{"compound": "amorphous SiO2 with 4.1 OH/nm²", "system": "reaction O-H* + SiH2I2 → O-SiH2I* + HI, 1.45 nm² cell, gas at 10 Pa", "method": "transition-state theory on HSE06-D3(BJ)//r2SCAN+rVV10", "remark": "r2SCAN+rVV10 missed its lab check on sticking probabilities; one patch of a glass that a learned potential made; the slab has a lower form", "Arrhenius activation energy of the reaction from the adsorbed state at 250 °C [eV]": 1.00, "log10[k(250 °C)/s⁻¹] for the adsorbed precursor state reacting": 1.9, "log10 kr (reverse reaction, kr in s⁻¹) at 250 °C": 3.1, "log10 of the probability of reaction per gas-surface collision at 250 °C": -6.6}
{"compound": "amorphous Al2O3 with 7.2 OH/nm²", "system": "reaction O-H* + MoO2Br2 → O-MoO2Br* + HBr at a full inhibitor layer of bis(dimethylamino)dimethylsilane (bound by SiMe2(NMe2)2 + H* → SiC4H12N* + C2H7N; 1.8 per nm²), 1.11 nm² cell, gas at 10 Pa", "method": "transition-state theory on optB88-vdW//r2SCAN+rVV10", "remark": "not checked against measurements; an unconfirmed saddle; one patch of a glass that a learned potential made; the slab has a lower form; with estimated vibrations", "Arrhenius activation energy of the reaction from the adsorbed state at 400 °C [eV]": 0.86, "log10[k(400 °C)/s⁻¹] for the adsorbed precursor state reacting": 6.8, "log10 of the probability of reaction per gas-surface collision at 400 °C": -2.0}
{"compound": "a-Si3N4 slab terminated by NH2 (4.3 nm⁻²) and NH (4.3 nm⁻²)", "system": "reaction N-H* + Hf(OiPr)4 → N-Hf(OiPr)3* + iPrOH (Hf(OiPr)4 = tetraisopropoxohafnium) at a full inhibitor layer of acetylacetone (enol) (bound by Hacac + NH2* → C5H7O2* + NH3; 3.4 per nm²), less one molecule per cell,, 1.16 nm² cell, gas at 10 Pa", "method": "transition-state theory on optB88-vdW//r2SCAN+rVV10", "remark": "not checked against measurements; crowded by its periodic images; from a constrained structure, not a true saddle; its edge-sharing tetrahedra may be unusually reactive; one patch of a glass that a learned potential made; the slab has a lower form; with estimated vibrations", "Arrhenius activation energy of the reaction from the adsorbed state at 250 °C [eV]": 2.75, "log10[k(250 °C)/s⁻¹] for the adsorbed precursor state reacting": -13.4}
{"compound": "hydroxylated monoclinic ZrO2(-111), with 4.5 bridging OH per nm²", "system": "reaction O-H* + MoO2Cl2 → O-MoO2Cl* + HCl, 1.33 nm² cell, gas at 10 Pa", "method": "transition-state theory on r2SCAN+rVV10", "remark": "this method missed its lab check on sticking probabilities; a higher saddle may lie on the way; includes a rearrangement of the surface; the saddle covers only part of the step", "Arrhenius activation energy of the reaction from the adsorbed state at 250 °C [eV]": 0.50, "log10 of the prefactor of the reaction from the adsorbed state in s⁻¹ at 250 °C": 12.3, "log10[k(250 °C)/s⁻¹] for the adsorbed precursor state reacting": 7.5}
{"compound": "amorphous HfO2 with 6.7 OH/nm²", "system": "reaction [C2H5O]* + HfI4 → I* + [C2H5O]HfI3 at a full inhibitor layer of ethanol (bound by EtOH + OH* → C2H5O* + H2O; 5.9 per nm²), 1.19 nm² cell, gas at 10 Pa", "method": "transition-state theory on r2SCAN+rVV10", "remark": "not checked against measurements; from a constrained structure, not a true saddle; one patch of a glass that a learned potential made; the products lie above the transition state; with estimated vibrations", "Arrhenius activation energy of the reaction from the adsorbed state at 250 °C [eV]": 0.26, "log10 of the prefactor of the reaction from the adsorbed state in s⁻¹ at 250 °C": 12.0, "log10[k(250 °C)/s⁻¹] for the adsorbed precursor state reacting": 9.5, "log10 of the probability of reaction per gas-surface collision at 250 °C": -2.7}
{"compound": "clean (100)-oriented TiN surface", "system": "reaction RuCp2 → C10H9Ru* + H* (by C-H scission, on the surface's metal atoms; RuCp2 = bis(cyclopentadienyl)ruthenium) at a full inhibitor layer of trimethoxy(propyl)silane (bound by Si(nPr)(OMe)3 → SiC5H13O2* + CH3O*; 1.7 per nm²), less one molecule per cell,, 1.78 nm² cell, gas at 10 Pa", "method": "transition-state theory on r2SCAN+rVV10", "remark": "not checked against measurements; from a constrained structure, not a true saddle; with estimated vibrations", "Arrhenius activation energy of the reaction from the adsorbed state at 250 °C [eV]": 0.57, "log10 of the prefactor of the reaction from the adsorbed state in s⁻¹ at 250 °C": 12.8, "log10[k(250 °C)/s⁻¹] for the adsorbed precursor state reacting": 7.2, "log10 of the probability of reaction per gas-surface collision at 250 °C": -1.2}
{"compound": "bare W(110)", "system": "reaction Hf(MeCp)2Me(OMe) → C14H19HfO* + H* (by C-H scission; Hf(MeCp)2Me(OMe) = methoxo(methyl)bis(methylcyclopentadienyl)hafnium), 1.13 nm² cell, gas at 10 Pa", "method": "transition-state theory on optB88-vdW//r2SCAN+rVV10", "remark": "r2SCAN+rVV10 missed its lab check on sticking probabilities; crowded by its periodic images; the adsorbed molecule has a nearly broken bond; with estimated vibrations", "Arrhenius activation energy of the reaction from the adsorbed state at 250 °C [eV]": 0.12, "log10[k(250 °C)/s⁻¹] for the adsorbed precursor state reacting": 12.3}
{"compound": "clean Ru(0001)", "system": "reaction MoO2Cl2 → MoO2Cl2* (between the inhibitors) at a full inhibitor layer of bis(dimethylamino)dimethylsilane (bound by SiMe2(NMe2)2 → SiC6H17N2* + ½ H2; 1.9 per nm²), 1.57 nm² cell, gas at 10 Pa", "method": "transition-state theory on rev-vdW-DF2//r2SCAN+rVV10", "remark": "not checked against measurements; from a constrained structure, not a true saddle; the adsorbed precursor is ionized, so this holds only at about one per cell; the inhibitors move aside, over an unknown barrier; the top may be a constrained point on the way into the layer; with estimated vibrations", "Arrhenius activation energy of the reaction from the adsorbed state at 400 °C [eV]": 0.24, "log10[k(400 °C)/s⁻¹] for the adsorbed precursor state reacting": 10.4}
{"compound": "clean Cu(111)", "system": "reaction Hf(NO3)4 → HfN4O12* (with its ring open) at a full inhibitor layer of aniline (bound by aniline → C6H6N* + ½ H2; 5.4 per nm²), 1.48 nm² cell, gas at 10 Pa", "method": "transition-state theory on r2SCAN+rVV10", "remark": "not checked against measurements; a surface atom is drawn up, over an unknown barrier; an unconfirmed saddle; its electronic state is in doubt; with estimated vibrations", "Arrhenius activation energy of the reaction from the adsorbed state at 250 °C [eV]": 1.42, "log10 of the prefactor of the reaction from the adsorbed state in s⁻¹ at 250 °C": 13.0, "log10[k(250 °C)/s⁻¹] for the adsorbed precursor state reacting": -0.7, "log10 kr (reverse reaction, kr in s⁻¹) at 250 °C": 3.9, "log10 of the site-normalised forward rate (s⁻¹) at 250 °C, reverse step neglected": -10.7}
{"compound": "clean Mo(110)", "system": "reaction RuCp2 → C10H9Ru* + H* (by C-H scission; RuCp2 = bis(cyclopentadienyl)ruthenium), 1.12 nm² cell, gas at 10 Pa", "method": "transition-state theory on optB88-vdW//r2SCAN+rVV10", "remark": "r2SCAN+rVV10 missed its lab check on sticking probabilities; crowded by its periodic images; the adsorbed molecule has a nearly broken bond", "Arrhenius activation energy of the reaction from the adsorbed state at 250 °C [eV]": 0.68, "log10[k(250 °C)/s⁻¹] for the adsorbed precursor state reacting": 5.8}